According to DD-PBE0, ordered Mg$_{0.5}$Zn$_{0.5}$S$_{0.75}$Se$_{0.25}$ (P3m1) has a calculated lowest direct band-gap energy E$_{dir}$ of 3.356 eV.
At the HSE06 level, Au$_2$GeHgTe$_4$ (I$\bar{4}$2m) (in the Au$_2$HgSiTe$_4$ lattice) shows a calculated bandgap of 0.00 eV.
At the SevenNet-0 (machine-learned potential) level, ordered Hf$_{0.5}$Zr$_{0.5}$N (P$\bar{3}$m1) shows a heat of formation of -1.72 eV/atom.
At the PBEsol level, AuCNb$_2$ (R$\bar{3}$m) shows a density of states within about 0.2 eV of the Fermi energy of 0.493 states/eV per atom and an avg. Fermi velocity v$_F$ of 4.821 10⁵ m/s.